Computed values

At the r²SCAN level, a Nb$_\text{Si}$ center in β-Si$_3$N$_4$ [No. 176] shows a nearest-neighbour Nb–N distance, charge state -3 of 1.78 Å and a Nb displacement from the ideal lattice site, charge state -3 of 0.84 Å.